Simulation summary

[HSE06 hybrid DFT] AgCu3Au3 (space group I4mm): theoretical E_gap = 0.00 eV
[HSE06 hybrid DFT] Sc2IrNi2Pt (space group C2/m): density of states within about 0.4 eV of the Fermi energy = 0.618 states/eV per atom